Relaxed structures from a DFT study of an ordered monolayer of the carboxylic acid C13H10O2 (R-COOH → RCOO* + ½ H2, R = biphenyl-4-yl) on bare Ta(110)

They can include metastable forms, forms that only their symmetry keeps from distorting, and reference structures, such as a clean host or a free molecule. Many lattices were held, and may come from another functional. Learned potentials proposed many of the starting structures, and made any amorphous part.

A slab (26 C, 18 H, 4 O and 20 Ta atoms), relaxed in rev-vdW-DF2 with the first 10 atoms held:
68
Lattice="-6.6556 2.6893 0 -0.9508 -5.3786 0 0 0 36" pbc="T T F"
Ta -2.852 -4.034 1
Ta -6.656 -1.345 1
Ta -3.803 -1.345 1
Ta -0.951 -1.345 1
Ta -4.754 1.345 1
Ta -4.754 -2.689 3.329
Ta -1.902 -2.689 3.329
Ta -5.705 0 3.329
Ta -2.852 0 3.329
Ta 0 0 3.329
Ta -6.656 -1.347 5.622
Ta -2.851 -4.035 5.654
Ta -3.774 -1.325 5.665
Ta -0.941 -1.325 5.653
Ta -4.785 1.31 5.659
Ta -4.773 -2.662 7.919
Ta -7.591 -2.643 7.931
Ta -1.846 -2.676 8.001
Ta -5.733 -0.027 8.006
Ta -2.879 0.001 7.985
O -1.448 -0.782 9.305
O -4.224 -0.989 9.405
O -3.272 -3.148 9.48
O -5.919 1.39 9.53
C -0.541 -1.847 9.819
C -4.29 -2.31 9.984
H -1.875 -3.785 11.332
C -0.755 -1.947 11.3
C -4.607 -2.476 11.392
H -3.232 0.773 11.388
H -7.252 -2.809 11.617
H -5.117 -0.408 11.736
C -1.468 -2.967 11.928
C -4.485 -3.745 11.993
C -0.247 -0.9 12.086
C -4.986 -1.389 12.188
C -1.671 -2.938 13.307
C -3.73 1.48 13.359
C -0.474 -0.864 13.454
C -5.169 -1.555 13.556
H -2.247 -3.733 13.777
H -3.579 0.495 13.807
H -0.04 -0.06 14.048
C -1.194 -1.885 14.095
H -5.483 -0.696 14.149
C -5 -2.8 14.179
H -5.331 0.599 15.548
C -5.164 -2.939 15.641
C -1.387 -1.848 15.56
H -1.889 0.258 15.618
H -0.907 -3.936 15.872
H -4.109 -1.119 16.11
C -1.704 -0.643 16.209
C -4.885 1.346 16.203
C -1.206 -2.998 16.345
C -4.658 -1.966 16.516
C -1.837 -0.588 17.595
C -5.042 1.227 17.581
C -1.326 -2.94 17.733
C -4.802 -2.09 17.896
H -5.596 0.382 17.981
H -2.128 0.353 18.067
H -1.137 -3.841 18.322
C -5.475 -3.184 18.439
C -1.64 -1.736 18.363
H -4.375 -1.331 18.552
H -5.598 -3.281 19.521
H -1.736 -1.694 19.452

A slab (26 C, 18 H, 4 O and 20 Ta atoms), relaxed in rev-vdW-DF2 with the first 10 atoms held:
68
Lattice="-6.6556 2.6893 0 -0.9508 -5.3786 0 0 0 36" pbc="T T F"
Ta -2.852 -4.034 1
Ta -6.656 -1.345 1
Ta -3.803 -1.345 1
Ta -0.951 -1.345 1
Ta -4.754 1.345 1
Ta -4.754 -2.689 3.329
Ta -1.902 -2.689 3.329
Ta -5.705 0 3.329
Ta -2.852 0 3.329
Ta 0 0 3.329
Ta -2.851 -4.032 5.614
Ta -6.639 -1.329 5.618
Ta -0.961 -1.367 5.694
Ta -3.803 -1.329 5.664
Ta -4.769 1.354 5.661
Ta -4.761 -2.586 7.939
Ta -2.82 0.076 7.922
Ta -1.922 -2.791 7.963
Ta -7.591 -2.649 7.954
Ta -5.749 -0.011 8.012
O -3.168 -1.683 9.264
O -4.334 0.223 9.567
O -0.618 -2.509 9.809
C -4.439 -1.176 9.779
O -0.218 -0.306 9.981
C -0.543 -1.415 10.539
H -4.192 -3.666 10.988
C -4.626 -1.552 11.206
C -4.436 -2.859 11.685
H -5.054 0.47 11.784
C -0.775 -1.392 11.977
H -1.881 -3.235 12.094
C -4.918 -0.549 12.132
H -7.276 -2.237 12.187
C -1.445 -2.415 12.662
C -0.237 -0.317 12.712
C -4.494 -3.13 13.052
H -3.318 1.237 13.402
C -4.993 -0.829 13.489
C -1.558 -2.371 14.047
C -4.754 -2.114 13.988
C -0.344 -0.291 14.092
H -5.254 -0.024 14.176
H -2.111 -3.154 14.568
H -7.455 -2.185 14.65
C -0.984 -1.327 14.794
H -4.917 1.213 15.437
C -4.735 -2.334 15.452
H -3.612 -0.537 15.85
C -5.342 -3.443 16.056
C -4.117 -1.395 16.293
C -0.971 -1.331 16.271
H -7.088 -0.733 16.443
H -2.431 -4.612 16.469
C -0.675 -2.504 16.983
C -1.205 -0.151 16.998
C -4.395 1.776 17.44
C -4.107 -1.559 17.677
H -4.908 0.923 17.877
C -4.726 -2.663 18.26
H -3.597 -0.827 18.301
C -0.616 -2.497 18.378
C -1.163 -0.148 18.39
H -2.339 -4.604 18.929
H -6.998 -0.724 18.904
C -0.862 -1.321 19.088
H -4.729 -2.788 19.346
H -0.819 -1.316 20.18

A slab (26 C, 18 H, 4 O and 20 Ta atoms), relaxed in rev-vdW-DF2 with the first 10 atoms held:
68
Lattice="-6.6556 2.6893 0 -0.9508 -5.3786 0 0 0 36" pbc="T T F"
Ta -2.852 -4.034 1
Ta -6.656 -1.345 1
Ta -3.803 -1.345 1
Ta -0.951 -1.345 1
Ta -4.754 1.345 1
Ta -4.754 -2.689 3.329
Ta -1.902 -2.689 3.329
Ta -5.705 0 3.329
Ta -2.852 0 3.329
Ta 0 0 3.329
Ta -2.861 -4.046 5.605
Ta -4.761 1.366 5.63
Ta -0.951 -1.358 5.702
Ta -6.645 -1.312 5.662
Ta -3.79 -1.345 5.655
Ta -1.928 -2.785 7.935
Ta -4.755 -2.667 7.921
Ta -2.805 0.014 7.913
Ta -7.554 -2.612 8.047
Ta -5.716 0.112 8.02
O -4.324 -0.964 9.231
O -2.134 -1.391 9.489
C -3.41 -1.991 9.7
O -7.287 -2.702 10.126
O -6.291 0.433 10.067
C -6.382 1.528 10.725
H -3.092 -4.406 11.029
C -3.624 -2.313 11.144
H -4.201 -0.279 11.586
C -3.373 -3.578 11.689
C -3.956 -1.256 12.005
H -0.913 -3.065 12.213
C -6.491 1.484 12.186
H -6.368 -2.053 12.459
C -0.451 -2.289 12.823
C -6.884 -2.87 12.96
C -3.419 -3.77 13.074
C -3.984 -1.45 13.378
H -2.223 0.624 13.483
C -3.7 -2.704 13.944
H -4.272 -0.618 14.025
C -0.505 -2.343 14.21
C -6.92 -2.945 14.346
H -1.032 -3.164 14.696
H -6.409 -2.185 14.938
C -6.58 1.353 15.001
C -3.69 -2.854 15.417
H -3.874 0.692 15.462
H -2.564 -1.043 15.745
C -4.3 -3.94 16.059
C -3.075 -1.881 16.221
H -6.045 -0.826 16.541
C -6.581 1.271 16.477
H -1.409 -4.72 16.78
C -6.302 0.059 17.128
C -0.189 -0.285 17.262
C -3.351 1.334 17.449
C -3.06 -1.994 17.61
H -3.859 0.497 17.922
C -3.682 -3.074 18.232
H -2.539 -1.245 18.205
C -6.268 -0.015 18.52
C -0.171 -0.362 18.655
H -6.006 -0.961 18.997
H -1.363 -4.852 19.243
H -3.682 -3.162 19.322
C -6.531 1.119 19.291
H -6.508 1.062 20.382

A slab (26 C, 18 H, 4 O and 24 Ta atoms), relaxed in rev-vdW-DF2 with the first 12 atoms held:
72
Lattice="0 8.0679 0 -5.7048 0 0 0 0 36" pbc="T T F"
Ta -4.754 1.345 1
Ta -1.902 1.345 1
Ta -2.852 4.034 1
Ta 0 4.034 1
Ta -3.803 6.723 1
Ta -0.951 6.723 1
Ta -2.852 0 3.329
Ta 0 0 3.329
Ta -3.803 2.689 3.329
Ta -0.951 2.689 3.329
Ta -4.754 5.379 3.329
Ta -1.902 5.379 3.329
Ta -4.735 1.362 5.645
Ta -1.884 1.368 5.59
Ta -2.9 4.027 5.63
Ta -0.043 4.013 5.646
Ta -3.796 6.731 5.7
Ta -0.927 6.719 5.694
Ta -2.72 0.134 7.948
Ta -2.047 5.351 7.922
Ta -5.502 0.004 8.007
Ta -1.023 2.608 7.961
Ta -3.847 2.741 8.008
Ta -4.881 5.295 7.986
O -0.764 4.333 9.288
O -2.726 6.637 9.43
O -5.212 2.462 9.579
O -5.072 6.799 9.619
C -5.193 3.868 9.821
C -3.826 7.436 9.824
C -5.057 4.272 11.248
H -1.513 7.395 11.205
C -3.59 8.004 11.18
H -1.352 5.096 11.314
H -5.587 0.704 11.485
H -3.04 3.54 11.545
C -2.31 7.899 11.752
C -4.599 0.563 11.923
C -0.439 4.899 11.875
C -3.899 4.044 12.001
C -2.059 0.32 13.029
C -4.339 1.04 13.205
C -0.375 5.276 13.207
C -3.839 4.435 13.34
H -1.069 0.183 13.466
H -1.258 5.743 13.642
C -3.067 0.93 13.787
H -5.128 1.549 13.76
H -2.921 4.23 13.893
C -4.928 5.062 13.982
H -0.972 2.473 14.587
C -2.773 1.413 15.154
H -1.041 6.634 15.334
C -1.61 2.16 15.419
C -4.906 5.464 15.41
H -3.076 4.403 15.91
H -4.525 0.509 16.043
C -0.229 6.259 15.96
C -3.622 1.097 16.226
C -3.883 5.039 16.278
C -1.283 2.546 16.72
H -0.377 3.132 16.9
C -0.242 6.599 17.312
C -3.296 1.48 17.528
C -3.889 5.387 17.628
H -1.056 7.219 17.697
C -2.122 2.194 17.781
C -4.923 6.163 18.157
H -3.963 1.206 18.35
H -3.079 5.035 18.271
H -1.865 2.487 18.803
H -4.929 6.429 19.216

A slab (26 C, 18 H, 4 O and 24 Ta atoms), relaxed in rev-vdW-DF2 with the first 12 atoms held:
72
Lattice="0 8.0679 0 -5.7048 0 0 0 0 36" pbc="T T F"
Ta -4.754 1.345 1
Ta -1.902 1.345 1
Ta -2.852 4.034 1
Ta 0 4.034 1
Ta -3.803 6.723 1
Ta -0.951 6.723 1
Ta -2.852 0 3.329
Ta 0 0 3.329
Ta -3.803 2.689 3.329
Ta -0.951 2.689 3.329
Ta -4.754 5.379 3.329
Ta -1.902 5.379 3.329
Ta -4.756 1.354 5.602
Ta -0.931 6.726 5.624
Ta -1.914 1.33 5.658
Ta -2.86 4.019 5.692
Ta -0.022 4.027 5.684
Ta -3.768 6.746 5.662
Ta -1.756 5.454 7.943
Ta -0.019 0.141 7.974
Ta -3.903 2.566 7.982
Ta -1.134 2.686 8.033
Ta -4.594 5.365 7.969
Ta -2.866 8.055 8.008
O -1.381 7.008 9.349
O -4.696 6.887 9.394
O -3.893 4.065 9.499
O -1.518 4.089 9.581
C -2.698 3.367 9.857
C -0.141 7.502 10.02
H -4.737 2.046 11.114
C -2.763 2.931 11.283
C -0.179 7.305 11.471
H -3.925 6.378 11.554
H -2.165 0.073 11.722
C -3.918 2.313 11.791
H -0.82 3.742 11.789
C -4.81 6.671 12.123
C -1.716 3.242 12.163
C -1.329 7.63 12.209
C -4.034 2.043 13.153
H -4.936 1.548 13.526
C -1.836 2.96 13.523
C -4.895 6.362 13.476
C -1.414 7.293 13.556
C -2.998 2.372 14.046
H -4.069 5.829 13.956
H -2.319 7.547 14.114
H -1.025 3.243 14.2
C -0.348 6.653 14.214
H -2.357 5.287 15.431
C -3.122 2.102 15.497
C -0.442 6.273 15.641
H -1.191 1.137 15.658
H -5.066 3.039 15.693
C -1.556 5.564 16.122
C -2.09 1.452 16.195
C -4.27 2.494 16.208
H -4.249 7.169 16.187
C -5.112 6.594 16.537
C -1.629 5.169 17.458
C -2.214 1.171 17.556
C -4.384 2.235 17.575
H -2.492 4.592 17.802
C -5.195 6.216 17.878
H -1.412 0.631 18.068
H -5.278 2.565 18.109
C -3.362 1.563 18.25
C -0.597 5.499 18.34
H -4.387 6.487 18.562
H -3.459 1.347 19.317
H -0.654 5.194 19.388

A slab (26 C, 18 H, 4 O and 24 Ta atoms), relaxed in rev-vdW-DF2 with the first 12 atoms held:
72
Lattice="5.7048 8.0679 0 -3.8032 2.6893 0 0 0 36" pbc="T T F"
Ta -1.902 1.345 1
Ta 0.951 1.345 1
Ta 0 4.034 1
Ta 2.852 4.034 1
Ta 1.902 6.723 1
Ta 4.754 6.723 1
Ta 0 0 3.329
Ta -0.951 2.689 3.329
Ta 1.902 2.689 3.329
Ta 0.951 5.379 3.329
Ta 3.803 5.379 3.329
Ta 2.852 8.068 3.329
Ta -0.007 4.058 5.601
Ta 4.746 6.742 5.603
Ta -1.903 1.353 5.653
Ta 0.939 1.354 5.66
Ta 2.848 4.046 5.66
Ta 1.887 6.732 5.666
Ta -0.919 2.765 7.892
Ta 3.832 5.451 7.903
Ta 5.673 8.049 7.94
Ta -1.845 5.436 7.993
Ta 0.902 5.364 7.952
Ta 2.923 8.126 7.983
O -2.404 1.78 9.332
O 2.318 4.477 9.338
O -0.146 1.471 9.457
O 0.764 6.838 9.483
C -0.478 6.224 9.785
C 4.323 8.909 9.756
H 2.032 8.283 11.111
H 1.016 2.989 11.178
C -0.623 5.83 11.208
C 4.193 8.483 11.171
H -3.19 3.187 11.555
H 1.501 5.877 11.594
C 2.936 8.198 11.721
C 1.924 2.897 11.781
C -0.373 0.307 11.98
C 0.511 5.719 12.023
C 1.81 2.582 13.131
C 2.824 7.85 13.065
C 5.209 8.023 13.323
C 0.388 5.398 13.371
H 0.808 2.448 13.54
H 1.836 7.672 13.492
H -3.399 2.552 13.937
C 3.955 7.768 13.889
C -0.865 5.169 13.969
H 1.304 5.301 13.956
H 0.034 7.989 15.06
H 0.724 1.565 15.337
C 3.81 7.447 15.336
C -0.982 4.829 15.41
C 3.759 6.118 15.783
H -1.97 1.457 15.938
H 1.073 5.345 15.918
C -2.19 4.357 15.961
C 0.118 4.959 16.281
C 3.704 8.484 16.275
C 3.617 5.833 17.144
C -2.287 4.01 17.308
H -0.211 7.481 17.476
C 0.022 4.613 17.628
C 3.549 8.199 17.633
H 0.562 0.952 17.694
C 3.509 6.873 18.07
C -1.18 4.131 18.15
H 0.899 4.722 18.27
H 3.453 9.021 18.348
H 3.392 6.649 19.133
H -1.254 3.854 19.205

A slab (26 C, 18 H, 4 O and 24 Ta atoms), relaxed in rev-vdW-DF2 with the first 12 atoms held:
72
Lattice="0 8.0679 0 -5.7048 0 0 0 0 36" pbc="T T F"
Ta -4.754 1.345 1
Ta -1.902 1.345 1
Ta -2.852 4.034 1
Ta 0 4.034 1
Ta -3.803 6.723 1
Ta -0.951 6.723 1
Ta -2.852 0 3.329
Ta 0 0 3.329
Ta -3.803 2.689 3.329
Ta -0.951 2.689 3.329
Ta -4.754 5.379 3.329
Ta -1.902 5.379 3.329
Ta -4.734 1.366 5.593
Ta -1.881 1.358 5.638
Ta -2.895 4.006 5.642
Ta -0.042 4.033 5.636
Ta -3.781 6.713 5.701
Ta -0.939 6.73 5.703
Ta -5.569 0.128 7.958
Ta -3.875 2.609 7.965
Ta -0.984 2.731 7.983
Ta -2.021 5.277 7.957
Ta -4.898 5.353 7.96
Ta -2.656 8.066 7.99
O -3.581 4.333 9.327
O -2.341 2.438 9.548
O -5.573 6.683 9.479
O -2.232 6.745 9.557
C -2.285 3.841 9.782
C -1.021 7.429 9.824
H -2.983 0.671 11.199
H -5.702 3.338 11.188
C -1.977 4.22 11.185
C -0.957 7.973 11.207
H -3.876 5.204 11.494
H -4.625 7.341 11.55
C -2.076 0.522 11.786
C -0.75 3.879 11.773
C -2.928 4.91 11.947
C -5.497 7.838 11.977
C -2.038 0.966 13.102
C -0.494 4.201 13.105
C -5.469 0.212 13.297
C -2.665 5.225 13.275
H -2.906 1.484 13.519
H -5.248 3.905 13.555
H -3.405 5.788 13.847
H -4.568 0.051 13.894
C -0.888 0.804 13.893
C -1.453 4.869 13.887
H -4.976 6.03 15.038
H -4.62 2.144 15.222
C -0.871 1.217 15.311
C -1.237 5.191 15.316
H -2.809 0.362 15.75
C -0.05 5.792 15.763
C -5.469 1.885 15.863
H -3.165 4.431 15.937
C -1.957 0.918 16.151
C -2.244 4.925 16.259
C -5.586 6.141 17.102
C -5.453 2.251 17.208
H -4.667 6.641 17.417
C -1.934 1.269 17.5
H -4.594 2.794 17.61
C -2.068 5.255 17.603
C -0.832 1.941 18.033
C -0.89 5.872 18.029
H -2.78 1.006 18.139
H -2.858 5.024 18.323
H -0.819 2.228 19.087
H -0.761 6.148 19.078

A slab (26 C, 18 H, 4 O and 24 Ta atoms), relaxed in rev-vdW-DF2 with the first 12 atoms held:
72
Lattice="2.8524 8.0679 0 -5.7048 0 0 0 0 36" pbc="T T F"
Ta -4.754 1.345 1
Ta -1.902 1.345 1
Ta -2.852 4.034 1
Ta 0 4.034 1
Ta -0.951 6.723 1
Ta 1.902 6.723 1
Ta -2.852 0 3.329
Ta 0 0 3.329
Ta -3.803 2.689 3.329
Ta -0.951 2.689 3.329
Ta -1.902 5.379 3.329
Ta 0.951 5.379 3.329
Ta -2.82 4.042 5.63
Ta 0.041 4.057 5.643
Ta -0.971 6.692 5.62
Ta 1.888 6.717 5.615
Ta -4.772 1.347 5.69
Ta -1.913 1.349 5.689
Ta -3.665 2.733 7.94
Ta -0.115 8.043 7.928
Ta -0.84 2.785 7.964
Ta -1.867 5.375 7.991
Ta 1.021 5.414 7.968
Ta 2.65 8.002 8.008
O 0.722 3.724 9.335
O -0.585 1.301 9.548
O -2.947 1.433 9.495
O -0.51 5.632 9.583
C -1.813 0.65 9.809
C -0.576 4.225 9.779
H -2.901 4.666 11.127
H -2.733 7.286 11.089
C -1.891 0.032 11.157
C -0.923 3.786 11.154
H 0.945 2.759 11.49
H -3.905 0.708 11.551
C -2.17 4.093 11.709
C 2.059 7.406 11.683
C -3.05 0.15 11.938
C -0.025 3.023 11.912
C -2.498 3.666 12.992
C 2.003 6.86 12.961
C -0.365 2.588 13.188
C -0.252 7.655 13.211
H -2.839 6.311 13.342
H -3.479 3.94 13.384
H 0.368 1.986 13.729
C 0.843 6.961 13.748
C -1.606 2.903 13.772
H -1.151 7.791 13.819
H -1.204 5.546 14.831
C 0.777 6.368 15.1
C -1.948 2.478 15.152
H -3.935 3.377 15.198
H -0.048 1.498 15.54
C -0.381 5.7 15.533
C -3.184 2.802 15.746
H -2.941 6.997 15.683
C -1.024 1.77 15.944
C 1.855 6.479 15.995
C -0.475 5.191 16.829
C -3.479 2.425 17.056
H -1.375 4.652 17.133
C -1.311 1.409 17.257
C 1.755 5.988 17.296
H -4.446 2.697 17.48
C 0.586 5.355 17.722
H -0.564 0.863 17.838
C -2.545 1.729 17.824
H -3.109 6.111 17.984
H 0.51 4.971 18.742
H -2.776 1.439 18.852

A slab (26 C, 18 H, 4 O and 28 Ta atoms), relaxed in rev-vdW-DF2 with the first 14 atoms held:
76
Lattice="-9.5081 2.6893 0 -0.9508 -5.3786 0 0 0 36" pbc="T T F"
Ta -2.852 -4.034 1
Ta -9.508 -1.345 1
Ta -6.656 -1.345 1
Ta -3.803 -1.345 1
Ta -0.951 -1.345 1
Ta -7.606 1.345 1
Ta -4.754 1.345 1
Ta -7.606 -2.689 3.329
Ta -4.754 -2.689 3.329
Ta -1.902 -2.689 3.329
Ta -8.557 0 3.329
Ta -5.705 0 3.329
Ta -2.852 0 3.329
Ta 0 0 3.329
Ta -9.518 -1.35 5.607
Ta -3.794 -1.365 5.622
Ta -6.653 -1.324 5.604
Ta -2.856 -4.049 5.673
Ta -0.943 -1.339 5.679
Ta -4.75 1.332 5.694
Ta -7.612 1.354 5.672
Ta -1.965 -2.77 7.947
Ta -7.518 -2.611 7.938
Ta -8.653 -0.063 7.907
Ta -10.32 -2.674 8.02
Ta -4.698 -2.63 7.96
Ta -5.845 -0.075 7.978
Ta -2.92 -0.071 7.956
O -2.353 -4.505 9.327
O -6.566 1.229 9.449
O -4.571 -4.035 9.529
O -8.901 1.248 9.568
C -3.312 -3.443 9.738
C -7.708 1.975 9.804
H -1.459 -1.579 10.442
H -9.963 -1.245 10.842
C -3.123 -2.822 11.079
C -8.553 -2.843 11.183
C -2.153 -1.823 11.253
C -9.305 -1.729 11.568
H -6.168 1.061 11.851
H -4.74 -3.888 12.035
C -7.706 -3.438 12.13
C -3.986 -3.105 12.147
C -2.074 -1.092 12.43
H -1.34 -0.284 12.496
C -9.211 -1.213 12.855
H -9.833 -0.353 13.111
C -3.902 -2.376 13.333
C -7.6 -2.91 13.414
C -2.97 -1.332 13.491
C -8.34 -1.778 13.808
H -6.914 -3.392 14.115
H -4.574 -2.629 14.157
H -0.861 0.083 14.524
C -2.952 -0.477 14.699
H -9.115 0.714 14.654
C -1.787 0.209 15.091
C -8.219 -1.197 15.167
H -5.051 -0.779 15.175
C -4.119 -0.284 15.463
C -8.694 0.099 15.452
H -7.274 -2.937 16.054
C -2.738 -4.317 16.195
C -7.641 -1.924 16.225
H -1.821 -3.786 16.467
C -4.117 0.559 16.575
C -8.625 0.629 16.739
C -3.905 -4.137 16.943
H -9.014 1.632 16.929
H -5.037 0.682 17.154
C -7.553 -1.388 17.509
H -3.907 -3.465 17.804
C -8.054 -0.112 17.778
H -7.102 -1.98 18.31
H -8 0.303 18.787

A slab (26 C, 18 H, 4 O and 28 Ta atoms), relaxed in rev-vdW-DF2 with the first 14 atoms held:
76
Lattice="0 8.0679 0 -6.6556 2.6893 0 0 0 36" pbc="T T F"
Ta -1.902 1.345 1
Ta -5.705 4.034 1
Ta -2.852 4.034 1
Ta 0 4.034 1
Ta -3.803 6.723 1
Ta -0.951 6.723 1
Ta -4.754 9.412 1
Ta 0 0 3.329
Ta -3.803 2.689 3.329
Ta -0.951 2.689 3.329
Ta -4.754 5.379 3.329
Ta -1.902 5.379 3.329
Ta -5.705 8.068 3.329
Ta -2.852 8.068 3.329
Ta -6.645 6.721 5.648
Ta -3.795 6.723 5.642
Ta -0.941 6.718 5.629
Ta -4.773 9.404 5.641
Ta -1.901 1.351 5.668
Ta -5.721 4.04 5.686
Ta -2.849 4.027 5.654
Ta -2.844 8.022 7.831
Ta -3.872 2.663 7.901
Ta -4.778 5.444 7.903
Ta -1.868 5.371 7.944
Ta -0.913 2.713 7.962
Ta -0.027 8.028 8.082
Ta -5.694 8.052 8.12
O -3.484 4.433 9.274
O -2.356 2.455 9.493
C -2.224 3.848 9.706
O -6.216 2.518 10.101
O -5.473 8.469 10.158
C -5.616 9.621 10.728
H -2.515 6.265 10.986
C -1.791 4.221 11.072
H -0.981 2.26 11.481
C -1.984 5.515 11.584
C -1.104 3.28 11.854
H -5.565 3.916 11.989
C -4.983 9.902 12.007
H -4.188 7.907 12.254
C -5.037 3.136 12.542
C -4.233 8.916 12.673
C -1.476 5.859 12.835
C -0.608 3.631 13.105
H -1.592 6.889 13.184
C -0.771 4.929 13.625
H -0.111 2.867 13.709
C -4.386 3.43 13.73
C -3.58 9.225 13.858
H -4.399 4.455 14.109
C -3.655 2.445 14.423
H -3.032 8.443 14.387
H -5.21 6.594 14.83
C -0.205 5.301 14.939
H -1.333 1.392 15.413
H -1.714 6.783 15.398
C -5.703 7.361 15.434
C -2.989 2.764 15.699
C -0.786 6.308 15.729
C -1.794 2.127 16.08
H -4.481 4.208 16.313
C -3.534 3.726 16.569
C -5.138 7.736 16.652
C -0.221 6.69 16.946
H -4.225 7.243 16.999
C -1.16 2.454 17.278
C -5.718 8.754 17.411
H -0.217 1.966 17.541
H -0.7 7.473 17.539
C -2.902 4.048 17.768
C -1.708 3.418 18.127
H -3.345 4.797 18.43
H -5.266 9.063 18.357
H -1.204 3.683 19.058

A slab (26 C, 18 H, 4 O and 28 Ta atoms), relaxed in rev-vdW-DF2 with the first 14 atoms held:
76
Lattice="8.5572 8.0679 0 -3.8032 2.6893 0 0 0 36" pbc="T T F"
Ta -1.902 1.345 1
Ta 0.951 1.345 1
Ta 0 4.034 1
Ta 2.852 4.034 1
Ta 1.902 6.723 1
Ta 4.754 6.723 1
Ta 3.803 9.412 1
Ta 0 0 3.329
Ta -0.951 2.689 3.329
Ta 1.902 2.689 3.329
Ta 0.951 5.379 3.329
Ta 3.803 5.379 3.329
Ta 2.852 8.068 3.329
Ta 5.705 8.068 3.329
Ta 0.931 1.326 5.649
Ta 0.014 4.026 5.56
Ta 3.797 9.445 5.65
Ta 2.892 4.048 5.651
Ta 1.911 6.718 5.703
Ta 4.744 6.717 5.679
Ta 6.64 9.406 5.701
Ta 1.884 2.727 7.775
Ta -0.901 2.765 7.884
Ta 0.885 5.239 7.895
Ta 2.866 8.087 7.927
Ta 5.701 8.02 7.97
Ta 3.851 5.326 8.078
Ta 8.496 8.099 8.064
O -2.305 2.432 9.482
O 2.963 6.669 9.508
O 0.621 6.519 9.578
O 6.989 8.292 9.673
C -1.246 1.57 9.835
C 1.747 7.294 9.861
H -1.028 4.091 10.792
C -0.6 1.985 11.103
C 1.764 7.883 11.222
H 3.873 8.381 11.169
C -0.574 3.349 11.453
H 3.479 4.775 11.619
H -3.791 2.697 11.71
C 2.945 8.431 11.748
C -0.012 1.065 11.979
C 4.404 5.204 12.011
C -0.026 3.766 12.656
H -0.08 4.829 12.901
C 2.95 9.01 13.011
C 0.529 1.49 13.191
C 4.418 5.785 13.277
H 3.884 9.401 13.424
C 0.515 2.845 13.575
H -2.821 3.43 13.844
C 5.584 6.381 13.79
H 3.493 5.822 13.858
H 1.092 5.406 14.402
H 6.883 8.68 14.41
C 0.991 3.291 14.907
C 5.572 7.094 15.085
C 1.219 4.654 15.185
C 6.303 8.285 15.248
H 0.986 1.309 15.797
C 1.179 2.372 15.957
H 4.251 5.689 16.067
C 4.81 6.623 16.167
C 1.604 5.078 16.456
C 6.268 8.984 16.455
H -1.709 1.837 16.561
H 1.762 6.144 16.64
C 1.579 2.794 17.224
C 4.77 7.327 17.37
C 1.791 4.15 17.483
C 5.496 8.512 17.52
H 1.718 2.055 18.017
H 4.171 6.945 18.201
H 2.095 4.481 18.479
H 5.46 9.064 18.461

A slab (26 C, 18 H, 4 O and 28 Ta atoms), relaxed in rev-vdW-DF2 with the first 14 atoms held:
76
Lattice="8.5572 8.0679 0 -3.8032 2.6893 0 0 0 36" pbc="T T F"
Ta -1.902 1.345 1
Ta 0.951 1.345 1
Ta 0 4.034 1
Ta 2.852 4.034 1
Ta 1.902 6.723 1
Ta 4.754 6.723 1
Ta 3.803 9.412 1
Ta 0 0 3.329
Ta -0.951 2.689 3.329
Ta 1.902 2.689 3.329
Ta 0.951 5.379 3.329
Ta 3.803 5.379 3.329
Ta 2.852 8.068 3.329
Ta 5.705 8.068 3.329
Ta 0.931 1.326 5.647
Ta 0.013 4.027 5.56
Ta 2.892 4.049 5.651
Ta 1.91 6.719 5.704
Ta 4.745 6.717 5.679
Ta 3.796 9.444 5.652
Ta 6.639 9.405 5.701
Ta 1.88 2.729 7.772
Ta -0.908 2.766 7.878
Ta 0.883 5.243 7.895
Ta 2.866 8.086 7.93
Ta 5.7 8.02 7.971
Ta 3.85 5.327 8.077
Ta 8.495 8.099 8.06
O -2.303 2.425 9.48
O 2.952 6.66 9.508
O 0.611 6.522 9.581
O 6.994 8.288 9.674
C -1.241 1.565 9.827
C 1.741 7.292 9.861
H -0.986 4.097 10.747
C -0.577 1.99 11.082
C 1.766 7.886 11.22
H 3.879 8.367 11.158
C -0.532 3.358 11.412
H 3.48 4.794 11.628
H -3.775 2.706 11.708
C 2.954 8.428 11.739
C 0.016 1.078 11.963
C 4.41 5.22 12.014
C 0.032 3.787 12.602
H -0.009 4.854 12.829
C 2.967 9.018 12.996
C 0.577 1.515 13.161
C 4.432 5.816 13.273
H 3.906 9.403 13.402
C 0.576 2.875 13.529
H -2.773 3.458 13.817
C 5.603 6.41 13.777
H 3.508 5.865 13.855
H 1.075 5.457 14.35
H 6.961 8.682 14.358
C 1.067 3.337 14.85
C 1.248 4.707 15.126
C 5.593 7.153 15.054
C 6.352 8.329 15.195
H 1.161 1.356 15.737
C 1.315 2.425 15.895
H 4.216 5.819 16.054
C 4.797 6.74 16.135
C 1.642 5.144 16.389
C 6.312 9.069 16.377
H -1.641 1.909 16.466
H 1.758 6.216 16.572
C 1.729 2.861 17.152
C 4.747 7.488 17.311
C 1.891 4.224 17.409
C 5.501 8.657 17.437
H 1.92 2.127 17.939
H 4.117 7.153 18.139
H 2.205 4.565 18.398
H 5.456 9.244 18.357
